DFT results

1. bare W(110), reaction [S]* + Ta(NMe2)5 → NMe2* + [S]Ta(NMe2)4 (Ta(NMe2)5 = pentakis(dimethylamido)tantalum) at a full inhibitor layer of butanethiol (bound by BuSH → C4H9* + S* + ½ H2; 2.7 per nm²), 1.48 nm² cell: rev-vdW-DF2//r2SCAN+rVV10 (remark: not checked against measurements) transition-state energy referenced to the reactants at infinite separation 1.90 eV, activation barrier relative to the adsorbed state 2.72 eV, E(separated products) − E(separated reactants) 3.22 eV
2. D022 Al3Ta in I4/mmm, D022 structure: GGA-PBEsol (remark: not checked against measurements) combined area of the spin-up and spin-down Fermi surfaces 5.69 Å⁻², ⟨vF⟩ 4.48 ×10⁵ m/s, density of states at the Fermi level 0.198 states/(eV atom)
3. gas-phase reaction Sr(acnac)2 → Sr(acnac) + acnac, acnac: 4-methylamino-3-penten-2-onato: ωB97M(2)//PBE0-D3(BJ) (remark: not checked against measurements) BDE at 298 K 434.2 kJ/mol
4. Σ3 (110) twist grain boundary in rock-salt HfN: r²SCAN (remark: not checked against measurements) interfacial energy of the grain boundary 1.790 J m-2, boundary excess volume Vxs per unit area 0.95 Å
5. Sc-N bond-breaking step in wet etching of ScN (modeled by the Sc(OH)2(H2O)-NHSc(OH)2(H2O) cluster) by liquid water, hydrolytic cleavage in neat water with 3 additional explicit waters: r2SCAN-D4/SMD//B3LYP-D4 (remark: this method missed its lab check; the change with temperature is unreliable; the metal has fewer neighbors than in many solids, so may react far more easily than its film; the metal may hold too few waters; ωB97M-V's barriers on metals are below measured ones; forms with a further bridge, which can be much lower, were left out) log10 of the Eyring rate constant per bond (s⁻¹) in pure water at 80 °C 6.0, log10 of the Eyring rate constant per bond (s⁻¹) in pure water at 160 °C 7.0
6. polar orthorhombic (Pca21) HfO2 with Er on 18.8% of the cation sites and compensating vacancies on 4.69% of the O sites, stress-free, one quasi-random Hf26Er6O61 cell: HSE (remark: not checked against measurements; the polar phase is strongly distorted) a 5.219 Å, lattice constant b 5.107 Å, unit-cell dimension along the c axis 5.131 Å
7. 4H-SiC, complex formed by an interstitial F atom and an interstitial F atom, 4H polytype, charge -1, spin 1/2, about Cs symmetry, nucleus: C with 4 Si at 1.85 to 1.89 Å, 2.65 Å from the atom with the most spin, mean of 2 alike: r2SCAN on HSE06 geometries (remark: this charge is never the stable one) site spin magnetisation (Voronoi-cell integration) 0.037 electrons
8. TiO2:Ga,P (rutile, 1 Ga_Ti + 1 P_Ti in 8 f.u.), lowest-energy configuration in the search, zero-stress geometry, symmetry P1, a ≤ b along the parent rutile axes: GGA-PBEsol (remark: not checked against measurements; functionals give different space groups; undoped rutile TiO2 comes out much too soft; includes local shifts around the defects) average polar displacement of Ti along a 0.028 Å, polar displacement parallel to b averaged over titanium sites 0.006 Å, mean Ti polar displacement along the c axis 0.029 Å
9. Sn_i in amorphous TaC, initially placed in the largest voids and relaxed, averaged over sites: r²SCAN (remark: this method missed its lab check; a learned potential made the glass; the glass settled further at some sites; some hops don't start from their lowest state; single hops understate the barrier to diffusion) lowest single-hop migration barrier 2.33 eV, formation energy of the saddle-point configuration of the lowest-barrier hop, with μ_Sn = E(bulk Sn) 3.82 eV
10. Hf(OMe)4 adsorbed on Ru(0001), with a full layer of H in fcc hollows, coverage 0.99 per nm², intact: rev-vdW-DF2 (remark: not checked against measurements; counts from the monomer, though the vapour can be largely dimers) adsorption energy E_ads (negative = exothermic) -0.63 eV
11. layer-ordered wurtzite GaN with Sc on 25% of cation sites, all in every second (0001) cation layer, no applied stress, Ga36Sc12N48 supercell, polarization reversed uniformly by way of the layered hexagonal phase: HSE06 on r2SCAN+rVV10 geometries (remark: not checked against measurements) activation barrier for ferroelectric switching 291.1 meV per formula unit
12. gas-phase dissociative electron attachment e⁻ + AlH2(vinyl) → AlH(vinyl) + H⁻: r2SCAN-D4//ωB97X-D3(BJ) (remark: not checked against measurements) thermodynamic threshold (T = 0 K) 2.77 eV
13. hexagonal La2O3 in P-3m1, No. 164, La-vacancy-assisted migration of La-site Sn, path: the lowest for long-range travel within one plane, charge -2: r²SCAN (remark: a rival form or path lies close; depends on the cell's size; not checked against measurements) migration volume ΔVm = ∂Em/∂P 15.0 Å³, strain derivative of the migration barrier for biaxial strain in the (001) plane (tensile positive) -64 meV/%, smallest signed change in migration barrier per unit tensile strain over all orientations, uniaxial stress along [100] -71 meV/%, maximum strain derivative of the migration barrier over orientations, uniaxial stress along [100] (tensile strain positive) 101 meV/%
14. β-ZrF4(100), reaction Zr(CH3)3* + F* + Al(CH3)3(g) → Zr(CH3)4* + AlF(CH3)2(g) at a top Zr atom (originally bonded to 6 F), 1.54 nm² cell: r2SCAN+rVV10 (remark: not checked against measurements) reaction energy of the ligand's uptake 0.96 eV
15. interstitial oxygen in amorphous indium gallium zinc oxide (In:Ga:Zn = 1:1:2), peroxide dumbbell when relaxed at charge 0, O–Zn 1.96 Å and O–In 2.16 Å at one end, O–Zn 2.00/2.25 Å at the other: HSE (remark: a learned potential made the glass; not checked against measurements, and a related check on crystals missed; a single hole may be bound too weakly; one site in one model) effective correlation energy U -0.96 eV
16. melt-quenched amorphous InGaZnO4 (quench rate 3 K/ps), O atom (bonded to 2 Ga and 1 Zn; to 1 In, 2 Ga and 1 Zn without the defect; 2.46 Å from the defect) at an O vacancy (charge 0; the missing O was bonded to 2 Ga and 2 Zn; nearest metals Ga at 1.5 Å, Zn at 1.8 Å, Zn at 1.9 Å, Ga at 2.4 Å and Zn at 3.5 Å): r²SCAN (remark: such values missed their lab check; a learned potential made the glass) ¹⁷O quadrupolar coupling constant C_Q 4.86 MHz, EFG asymmetry parameter η 0.80
17. surface reaction NH* + O* → OH* + N* on the Rh(211) surface: harmonic transition-state theory on optB88-vdW//rev-vdW-DF2 (remark: the same calculation in rev-vdW-DF2 missed its lab check on barriers) base-10 logarithm of the per-site forward rate constant in s⁻¹ at 200 °C and unit coverages 7.4, base-10 logarithm of the per-site forward rate constant in s⁻¹ at 300 °C and unit coverages 8.3, base-10 logarithm of the per-site forward rate constant in s⁻¹ at 400 °C and unit coverages 9.0, log₁₀(k_−1/s⁻¹), reverse step, per site with θ = 1 for each reacting adsorbate, T = 300 °C 6.1
18. amorphous In-Ga-Zn oxide (In:Ga:Zn = 5:1:3), O atom (bonded to 3 In and 1 Zn; 3.56 Å from the defect) at interstitial H (charge +1; as a hydroxyl; nearest metals In at 2.5 Å, In at 2.5 Å, In at 3.0 Å, In at 3.0 Å and In at 3.0 Å): r²SCAN (remark: such values missed their lab check; a learned potential made the glass) ¹⁷O quadrupolar coupling constant C_Q 2.67 MHz, EFG asymmetry parameter η 0.14
19. elementary step CH3C(CH2)CH2* → CH3C(CH)CH2* + H* at the Al/Ni-terminated (110) surface of NiAl: RPBE//rev-vdW-DF2 (remark: not checked against measurements) ΔrE for separately adsorbed species 0.44 eV
20. amorphous In-Ga-Zn oxide (In:Ga:Zn = 2:1:1), Ga atom (bonded to 4 O; 3.99 Å from the defect) at an O vacancy holding one H (charge +1; as H on metal; the missing O was bonded to 3 In and 1 Zn; nearest metals In at 1.9 Å, In at 2.2 Å, In at 2.3 Å, Ga at 3.5 Å and Zn at 3.5 Å): r²SCAN (remark: such values missed their lab check; a learned potential made the glass; includes a lasting rearrangement of the glass) gallium-71 quadrupolar coupling C_Q 18.0 MHz, EFG asymmetry parameter η 0.38
21. gas-phase dissociation Ge(CH2SiMe3)Cl3 → Ge(CH2SiMe3)Cl2 + Cl: r2SCAN-D4//ωB97X-D3(BJ) (remark: not checked against measurements) BDE at 0 K 3.91 eV
22. Ge, substitutional N, 1×10²⁰ cm⁻³ of defects in the -1 charge state, neglecting phonon-carrier scattering: HSE06 (partly with r2SCAN force constants) + T-matrix and Boltzmann transport (remark: the same calculation in r2SCAN missed its lab check on dopants that give free carriers; from a small supercell, whose images affect the defect strongly; the force constants are rough) mean defect-induced phonon scattering rate at 0.5 THz 0.055 ns⁻¹, mean defect-induced phonon scattering rate at 1 THz 0.95 ns⁻¹, mean defect-induced phonon scattering rate at 1.5 THz 5.7 ns⁻¹, mean defect-induced phonon scattering rate at 2 THz 25 ns⁻¹, mean defect-induced phonon scattering rate at 3 THz 39 ns⁻¹, mean defect-induced phonon scattering rate at 4 THz 12 ns⁻¹
23. amorphous SiO2 with 4.1 OH per nm², MoOF4 adsorbed, 1.45 nm² cell: HSE06-D3(BJ)//r2SCAN+rVV10 (remark: not checked against measurements; one patch of a glass that a learned potential made; the slab has a lower form) adsorption energy for molecular (undissociated) adsorption, negative if favorable -0.99 eV
24. isolated Ca atom on a suspended pristine 1T-HfS2 monolayer: RPBE on r2SCAN+rVV10 geometries (remark: the same calculation in r2SCAN+rVV10 missed its lab check; may not be converged) ETS − E_free atom for penetration through the sheet 1.91 eV
25. amorphous oxide with a metal composition of In:Ga:Zn = 2:1:2, Zn atom (bonded to 4 O; 3.49 Å from the defect) at an O vacancy holding one H (charge +1; as H on metal; the missing O was bonded to 2 In and 2 Zn; nearest metals Zn at 1.8 Å, Zn at 1.9 Å, In at 2.2 Å, In at 2.6 Å and Ga at 3.4 Å): HSE06 on r2SCAN geometries (remark: such values missed their lab check; a learned potential made the glass; the sign means little, as η is near 1) zinc-67 quadrupolar coupling C_Q -9.5 MHz
26. an isolated pair of neutral S and Ru atoms, lowest electronic state found, head-on collision, by centre-of-mass energy: scalar-relativistic CCSD(T) (remark: not checked against measurements) apsis of the collision at 1 eV 1.608 Å, apsis of the collision at 3 eV 1.547 Å, apsis of the collision at 10 eV 1.417 Å, apsis of the collision at 30 eV 1.239 Å, apsis of the collision at 100 eV 1.004 Å, apsis of the collision at 1000 eV 0.544 Å
27. polar orthorhombic (Pca21) Hf0.5Zr0.5O2 with Sr on 6.25% of the cation sites and compensating vacancies on 3.12% of the O sites, (111) film at 0% biaxial strain, one quasi-random Hf15Zr15Sr2O62 cell: DFT-LDA (remark: not checked against measurements) tr(ε^S)/3 (static, relative) 23.1, static dielectric constant normal to the film at fixed strain 23.8, ⟨ε∞⟩ 5.20, low-frequency dielectric constant along [100], the long axis, at constant strain 20.5, clamped static relative permittivity along b 23.6, clamped static relative permittivity along the polar axis c 25.1
28. homogeneous gas-phase silylation step BBr3 + SiH4 → BBr2SiH3 + HBr: CCSD(T)//ωB97X-D3(BJ) (remark: not checked against measurements) ΔH of reaction at 298 K 76.4 kJ/mol
29. amorphous oxide with a metal composition of In:Ga:Zn = 3:2:1, O atom (neighbours Ga at 1.82 Å (which has 4 O), In at 2.04 Å (4 O), In at 2.18 Å (5 O); 2.54 Å from the defect) at an O vacancy holding one H (charge +1; as H on metal; the missing O was bonded to 3 In and 1 Ga; nearest metals In at 1.9 Å, In at 2.2 Å, In at 2.6 Å, Ga at 2.7 Å and In at 3.8 Å): LAK ΔSCF on r2SCAN geometries (remark: not checked against measurements; a learned potential made the glass; without the cell's charged background, about 0.2 eV higher per unit of positive charge) O 1s core-level binding energy shift relative to the O average in the defect-free film 0.54 eV
30. one Au atom on free-standing graphene with a six-atom hole (one ring) whose 6 rim atoms each carry one F, where it lands: r2SCAN+rVV10 (remark: this method missed its lab check) normal distance to the central plane of the 2D layer 2.18 Å
31. a-Si3N4 slab terminated by NH2 (4.3 nm⁻²) and NH (4.3 nm⁻²), reaction N-H* + HfCp2Cl2 → N-Hf(C5H5)2Cl* + HCl (HfCp2Cl2 = dichlorobis(cyclopentadienyl)hafnium) at a full inhibitor layer of acetic acid (bound by AcOH + NH2* → C2H3O2* + NH3; 4.3 per nm²), less one molecule per cell,, 1.16 nm² supercell: ωB97M-V//r2SCAN+rVV10 (remark: not checked against measurements; its edge-sharing tetrahedra may be unusually reactive; one patch of a glass that a learned potential made; the slab has a lower form) transition-state energy referenced to the reactants at infinite separation 1.84 eV, activation barrier relative to the adsorbed state 3.04 eV, inhibitor-induced shift in transition-state energy (inhibited minus uninhibited surface, each at its best site) 1.88 eV, E(separated products) − E(separated reactants) 0.70 eV
32. substrate-free HfO2 film 6 cation layers thick, cut parallel to the (100) plane of the monoclinic P21/c crystal, 27 Å² surface cell, 1 HCl added to each of the top and bottom faces: r2SCAN+rVV10 (remark: not checked against measurements) average metal–OH bond length of surface μ_2-OH 2.07 Å, mean Bader charge of surface μ_2-OH -0.65 e